{"compound": "BaPb3", "system": "thin film exposing the (0001) face, slab thickness of about 14 Å", "method": "LDA", "E_vac − EF [eV]": 3.43}
{"compound": "ordered Ge0.125Si0.875", "space_group": "P-4m2", "system": "Co atom occupying a Si lattice site (CoSi) (site 3 of 4), 1 of 28 replaced", "method": "MACE-MPA-0 (machine-learned potential)", "ΔE_sub [eV]": 1.13}
{"compound": "Sr3Mg2Al4", "space_group": "C2/m", "system": "(010) surface, d_slab = 4.8 Å", "method": "HSE06", "theoretical bandgap [eV]": 0.00}
{"compound": "Ag7CuAu", "space_group": "Cm", "method": "PBEsol", "volume [Å³ per atom]": 16.1}
{"compound": "LiNi2Si", "system": "thin film exposing the (110) face, roughly 10 Å in thickness, outermost Li sites occupied by Cu", "method": "PBEsol", "theoretical bandgap [eV]": 0.00}
{"compound": "La3Pd4", "space_group": "R-3", "system": "neutral Pd vacancy (site 1 of 3), 28-atom cell, Pd-rich", "method": "MACE-MPA-0 (machine-learned potential)", "formation energy [eV]": 1.32}
{"compound": "Ga7Te10", "space_group": "R32", "system": "Si substituting for Te (site 5 of 5), 1 in 20", "method": "PBEsol", "theoretical width of the largest electronic gap close to EF [eV]": 0.470, "theoretical energy gap between occupied and unoccupied states [eV]": 0.470}
{"compound": "Y4CoAg", "space_group": "C2/c", "system": "(100) surface, 8.1 Å film", "method": "PBEsol", "remark": "doubtful: the cells may differ in a second way, such as a distortion that only some of them made, so their differences needn't come from the stated change", "E_vac − EF [eV]": 3.20}
{"compound": "TaV5C4", "space_group": "C2/m", "system": "(100) surface, 12.3 Å film", "method": "r2SCAN+SOC", "remark": "doubtful: it includes the strain energy of another functional's geometry", "surface energy [J/m²]": 2.51}
{"compound": "ordered PtS1.5Se0.5", "space_group": "C2/m", "system": "2D form, 1 layer thick", "method": "r2SCAN+D3(BJ)", "CBM depth below vacuum [eV]": 4.53}
{"compound": "La2Cu2O5", "space_group": "Pbam", "system": "Y atom occupying a La lattice site (YLa), 1 of 8 replaced", "method": "r2SCAN+SOC", "electronic density of states near the Fermi level (within about 0.4 eV) [states/eV per atom]": 0.241}
{"compound": "Sb2SSeI2", "space_group": "Pm", "system": "2D form, 1 layer thick", "method": "HSE06+D3(BJ)", "remark": "doubtful", "ionization potential (IP) [eV]": 6.24}
{"compound": "In4BiTe3", "space_group": "I4/mmm", "system": "neutral Te vacancy (site 2 of 2), 32-atom cell, from the pure elements", "method": "r2SCAN", "formation energy [eV]": 1.67}
{"compound": "silver tetrachloroaurate (AgAuCl4)", "space_group": "C2/c", "system": "2D form, 2 ML", "method": "rVV10", "CBM depth below vacuum [eV]": 6.25}
{"compound": "barium manganese tungstate (Ba2MnWO6)", "space_group": "I4/mmm", "system": "Ta atom occupying a W lattice site (TaW), 1 of 4 replaced", "method": "PBEsol", "remark": "not the ground state", "ΔE_sub [eV]": -2.42}
{"compound": "ordered GaSe0.5S0.5", "space_group": "Pmn21", "system": "2D form, 1 layer thick", "method": "evGW0@PBEsol", "theoretical smallest valence-to-conduction band gap at the same k-point [eV]": 4.061}
{"compound": "BeZn8Te9", "space_group": "Cm", "system": "pair arrangement: intermediate", "method": "PBEsol", "E_int of the pair (< 0 for attraction) [eV]": -0.047}
{"compound": "η-AuSn4", "space_group": "Ccce", "system": "(001) surface, d_slab = 13.0 Å", "method": "r2SCAN", "surface energy [J/m²]": 0.47}
{"compound": "Ca2AgCu3P4", "space_group": "P-4m2", "method": "HSEsol", "electronic density of states near the Fermi level (within about 0.4 eV) [states/eV per atom]": 0.242}
{"compound": "tantalum disilicide (TaSi2)", "space_group": "P3212", "system": "Bi atom occupying a Si lattice site (BiSi), 1 of 18 replaced", "method": "TPSS", "remark": "doubtful: it includes the strain energy of another functional's geometry", "ΔE_sub [eV]": 3.38}
{"compound": "V4Cr", "space_group": "R-3m", "system": "(10-11) surface, d_slab = 13.8 Å", "method": "r2SCAN-L", "theoretical bandgap [eV]": 0.00}
{"compound": "BaMnZnF6", "space_group": "P312", "system": "neutral Xe in an interstitial position (Xe_{i}), vs. pure elements, 27 atoms/cell", "method": "r2SCAN", "formation energy [eV]": 2.25}
{"compound": "Cu4Zn5", "space_group": "I4/mmm", "method": "SevenNet-l3i5 (machine-learned potential)", "remark": "doubtful: it relaxed to a cell whose proportions differ from the given one's by over 8%", "elastic constant C44 [GPa]": 24.76, "polycrystalline Poisson's ratio ν (Hill average)": 0.418, "longitudinal wave speed cL in a polycrystal [km s⁻¹]": 4.179, "polycrystalline transverse sound velocity [km s⁻¹]": 1.570, "θD from elastic constants [K]": 224.7}
{"compound": "titanium monosulfide (TiS)", "space_group": "P-6m2", "system": "P atom occupying a S lattice site (PS), 1 of 27 replaced", "method": "HSE06", "electronic density of states near the Fermi level (within about 0.4 eV) [states/eV per atom]": 0.156}
{"compound": "AlPd11Sn4", "space_group": "P4/mmm", "system": "pair arrangement: intermediate", "method": "PBEsol", "remark": "doubtful", "E_int of the pair (< 0 for attraction) [eV]": 1.107}
{"compound": "La2Rh3Al", "space_group": "R-3m", "system": "neutral antisite La on the Al sublattice (LaAl), vs. pure elements, 24 atoms/cell", "method": "PBEsol", "formation energy [eV]": 2.42}
{"compound": "YPo", "space_group": "Fm-3m", "method": "LDA+SOC", "electronic density of states near the Fermi level (within about 0.4 eV) [states/eV per atom]": 0.688}
{"compound": "LaZn3In", "space_group": "C2/m", "method": "PBEsol", "electronic density of states near the Fermi level (within about 0.4 eV) [states/eV per atom]": 0.471}
{"compound": "CdZn3Se2Te2", "space_group": "Amm2", "system": "neutral Cd vacancy defect (VCd), 32-atom supercell", "method": "LDA", "net spin magnetisation per cell [Bohr magnetons]": 0.002, "largest local magnetic moment (spin contribution) [Bohr magnetons]": 0.000}
{"compound": "ZrTi6N7", "space_group": "R-3m", "system": "F atom occupying a N lattice site (FN) (site 1 of 4), 14.3% F substitution", "method": "SOGGA", "electronic density of states near the Fermi level (within about 0.4 eV) [states/eV per atom]": 0.477}
{"compound": "Sc3GaN4", "space_group": "C2/m", "system": "neutral N vacancy (next to 2 Ga and 4 Sc), 32-atom cell, from the pure elements", "method": "r2SCAN", "formation energy [eV]": 3.33}
{"compound": "In", "space_group": "P4132", "system": "(001) surface, 6.0 Å film", "method": "PBEsol", "remark": "doubtful", "electronic density of states near the Fermi level (within about 0.2 eV) [states/eV per atom]": 0.442}